Computed values

1. sodium cerium gallium sulfide (NaCeGa$_4$S$_8$) in Fddd: HSE06 calculated minimum vertical gap between the valence and conduction bands 3.22 eV
2. barium protactinium iridium oxide (Ba$_2$PaIrO$_6$) in Fm$\bar{3}$m: r2SCAN highest O NQR frequency 1.09 MHz
3. intermetallic SrAu$_4$Al in Cmcm: r2SCAN ε″ (interband, 3 eV) 4.6, ε″ (interband, 5 eV) 4.2
4. yttrium zirconium antimonide (YZrSb) in I4/mmm: r2SCAN+rVV10 electric field gradient V$_{zz}$ at Sb 2.29 ×10²¹ V/m², asymmetry parameter η of the Sb EFG tensor 0.00, unsigned quadrupole coupling constant (QCC) of Sb 30.0 MHz, highest Sb NQR frequency 9.01 MHz
5. Cs$_2$LiLaAt$_6$ in Fm$\bar{3}$m: r2SCAN+rVV10 cesium 5p occupation number per atom 6.0, normalized first moment of the occupied Cs 5p projected density of states about the VBM -8.01 eV, lanthanum 5d occupation number per atom 1.8, normalized first moment of the occupied La 5d projected density of states about the VBM -2.11 eV, lanthanum 4f occupation number per atom 0.2, normalized first moment of the occupied La 4f projected density of states about the VBM -0.75 eV
6. Sr(H$_2$PO$_2$)$_2$ in C2/c: r2SCAN+rVV10 elastic constant C$_{44}$ 30.7 GPa, elastic constant C$_{55}$ 8.3 GPa, elastic constant C$_{66}$ 16.4 GPa, elastic constant C$_{15}$ 1.4 GPa, elastic constant C$_{25}$ -5.0 GPa, elastic constant C$_{35}$ -0.4 GPa
7. intermetallic Zr$_6$NiRu$_5$ in Immm: r2SCAN (remark: metallic, and in good metals electrons carry most of the heat) Pugh ratio (K/G) 2.37, v$_l$ 5.62 km/s, transverse elastic wave velocity v$_t$ 2.92 km/s, average speed of sound 3.27 km/s, T$_{Debye}$ 377 K, minimum phonon thermal conductivity 0.96 W/m-K
8. CsRb2Ca2Cl7 in I4/mmm: HSE06 calculated minimum vertical gap between the valence and conduction bands 6.60 eV, calculated SOC-corrected band gap 6.43 eV
9. Tl$_4$AtCl$_3$ in Cmmm: r2SCAN+rVV10 calculated minimum vertical gap between the valence and conduction bands 1.97 eV, calculated SOC-corrected band gap 1.46 eV, calculated smallest same-k valence-to-conduction gap with SOC 1.46 eV
10. GdAgW2O8 in C2/m: r2SCAN hole eff. mass (12° from bc-plane normal) 1.3 m_0, hole effective mass at 12° from the c axis 8.9 m_0
11. Cu$_{10}$MgO$_2$(PO$_4$)$_6$ in P$\bar{1}$: r2SCAN+U V/N 11 Å^3/atom
12. intermetallic VGa$_{12}$Al$_6$ in R$\bar{3}$: r2SCAN σ$_{abs}$/V for a small spherical nanoparticle in water at λ = 400–700 nm 6.6 μm²/μm³, σ$_{abs}$/V for a small spherical nanoparticle in water at λ = 700–1350 nm 2.1 μm²/μm³
13. VOI in Pmmn: r2SCAN+U+rVV10 absolute local spin moment on V including SOC 1.54 Bohr magnetons
14. intermetallic Ti$_3$ZnIn in C2/m: r2SCAN plasma energy ħω_p 1.50 eV, √⟨v_F²⟩ 1.56 ×10⁵ m/s, interconnect figure of merit ρλ 36.8 ×10⁻¹⁶ Ω m², lowest plasma frequency ω$_p$ 1.09 eV, max. plasma freq. 2.00 eV, resistivity–mean free path product along the best axis 21.8 ×10⁻¹⁶ Ω m²
15. strontium chromium protactinium sulfide (Sr$_2$CrPaS$_6$) in P2$_1$/c: r2SCAN average spin moment per Cr atom including induced moments 3 Bohr magnetons
16. yttrium indium telluride (Y$_3$InTe$_6$) in Cmc2$_1$: HSE06 calculated band gap 1.4 eV
17. barium mercury neptunium bromide (BaHgNpBr$_6$) in P312: r2SCAN+rVV10 in-plane (ab) hole effective mass 1.7 m_0, hole effective mass along [001] 1.3 m_0
18. Cr$_4$GaC$_2$As in P$\bar{6}$m2: r2SCAN V/N 12 Å^3/atom
19. intermetallic La$_7$Y in P$\bar{6}$m2: r2SCAN enthalpy of formation 0.0 eV per atom
20. SrCoRuAs2 in I-4m2: r2SCAN ε″ (interband, 3 eV) 7.0, ε″ (interband, 5 eV) 8.5
21. Ti8GaSb2 in C2/m, 121Sb Mössbauer spectrum: r2SCAN Sb IS vs. InSb 1.91 mm/s, Sb quadrupole coupling constant -2.67 mm/s, electric field gradient V$_{zz}$ at Sb 6.10 ×10²¹ V/m², asymmetry parameter η of the Sb EFG tensor 0.24
22. intermetallic La$_2$RhAgAu in P2$_1$/m: r2SCAN plasma energy ħω_p 2.90 eV, √⟨v_F²⟩ 3.29 ×10⁵ m/s, interconnect figure of merit ρλ 20.5 ×10⁻¹⁶ Ω m², lowest plasma frequency ω$_p$ 2.58 eV, max. plasma freq. 3.10 eV, resistivity–mean free path product along the best axis 18.6 ×10⁻¹⁶ Ω m²
23. rubidium titanium molybdenum nitride (Rb$_2$TiMoN$_4$) in I$\bar{4}$: r2SCAN energy above hull (E$_{hull}$) 0.0 meV atom⁻¹, cohesive energy (E$_{coh}$) 4.78 eV per atom, density 4.16 g/cm3
24. manganese titanium selenide (MnTi$_2$Se$_6$) in C2/m: r2SCAN+rVV10 K$_0$ 34 GPa